Computed values

r2SCAN+rVV10 gives the reaction Si-O + HF → Si-F + H-O of one molecule with one Si-O bond in Si4O5N2 with an amorphous structure (at one 1.65 Å bond selected for a low product energy, attacked Si coordinated by 2 O and 2 N, leaving O by 2 Si, Si–O–Si angle 91°) (remark: a learned potential made the glass) a zero-point contribution to the precursor-state energy (referenced to the gas-phase molecule and pristine glass) of 0.08 eV.
r2SCAN+rVV10 gives the reaction Si-CH3 + HCl → Si-Cl + CH4 of one molecule with one Si-CH3 bond in low-k organosilicate glass (SiCOH) with a 2:3 CH3:Si ratio (Si27C18O45H54 supercell) (one bond selected for low ETS, r = 1.84 Å, θ(Si–C–X) = 109°/112°/112°, nearest neighbors of attacked Si: 3 O and 1 C, of leaving C: 3 H and 1 Si) (remark: the glass is a bond-switching model) a zero-point contribution to the precursor-state energy (referenced to the gas-phase molecule and pristine glass) of 0.06 eV, a ZPE correction to the TS energy (relative to the gas-phase molecule and the empty glass) of 0.07 eV and a ΔZPE of reaction (free gas + empty glass → reacted glass + gas-phase by-product) of 0.08 eV.
r2SCAN+rVV10 predicts that the reaction Si-CH3 + NH3 → Si-NH2 + CH4 of one molecule with one Si-CH3 bond in organosilicate glass (SiCOH) with one methyl group to each Si (modelled as Si22C22O33H66) (at one 1.84 Å bond picked as typical, with the attacked Si bonded to 3 O and 1 C, and the leaving C to 3 H and 1 Si at angles of 109°, 111° and 113° to the bond) (remark: the glass is a bond-switching model; other bonds change too) has a zero-point contribution to the precursor-state energy (referenced to the gas-phase molecule and pristine glass) of 0.16 eV.
r2SCAN+rVV10 predicts that the reaction Si-N + NH3 → Si-NH2 + H-N of one molecule with one Si-N bond in a-SiCN:H (39 at.% H, Si36N22C28H54) (at one representative 1.72 Å Si–N bond, attacked Si coordinated by 3 N and 1 C, leaving N by 1 H and 2 Si at 118° and 128° to that bond) (remark: the glass is a bond-switching model) has a zero-point contribution to the precursor-state energy (referenced to the gas-phase molecule and pristine glass) of 0.08 eV.
r2SCAN+rVV10 gives the reaction Si-O + H2 → Si-H + H-O of one molecule with one Si-O bond in SiO2 with an amorphous structure (for one representative 1.63 Å Si–O bond, attacked Si coordinated by 4 O, leaving O by 2 Si, Si–O–Si angle 142°) (remark: a learned potential made the glass) a zero-point contribution to the precursor-state energy (referenced to the gas-phase molecule and pristine glass) of 0.03 eV, a ZPE correction to the TS energy (relative to the gas-phase molecule and the empty glass) of 0.13 eV and a ZPE correction to the reaction energy (from the gas-phase molecule and pristine glass) of 0.26 eV.
r2SCAN+rVV10 gives the reaction Ta-N + H2O → Ta-OH + H-N of one molecule with one Ta-N bond in amorphous Ta3N5 (at one 2.09 Å bond picked as typical, with the attacked Ta bonded to 5 N, and the leaving N to 4 Ta at angles of 97°, 99° and 148° to the bond) (remark: a learned potential made the glass; other bonds change too) a zero-point contribution to the precursor-state energy (referenced to the gas-phase molecule and pristine glass) of 0.11 eV.
r2SCAN+rVV10 predicts that the reaction Si-O + H2O → Si-OH + H-O of one molecule with one Si-O bond in Si36O75H6 model of amorphous SiO2 with a 1:6 OH-to-Si ratio (for one representative 1.62 Å Si–O bond, attacked Si coordinated by 4 O, leaving O by 2 Si, Si–O–Si angle 142°) (remark: the glass is a bond-switching model) has a zero-point contribution to the precursor-state energy (referenced to the gas-phase molecule and pristine glass) of 0.10 eV, a ZPE correction to the TS energy (relative to the gas-phase molecule and the empty glass) of 0.00 eV and a ZPE correction to the reaction energy (from the gas-phase molecule and pristine glass) of 0.11 eV.
r2SCAN+rVV10 predicts that the reaction Si-Si + HF → Si-F + H-Si of one molecule with one Si-Si bond in Si40C44H60 model of a-SiC:H at 42 at% H (one site selected for a low-lying transition state, d(Si–Si) = 2.4 Å, attacked Si with 3 C and 1 Si neighbors, leaving Si with 3 C and 1 Si, ∠ at the latter = 96°, 101° and 118° from this bond) (remark: the glass is a bond-switching model) has a zero-point contribution to the precursor-state energy (referenced to the gas-phase molecule and pristine glass) of 0.05 eV and a ZPE correction to the reaction energy (from the gas-phase molecule and pristine glass) of 0.08 eV.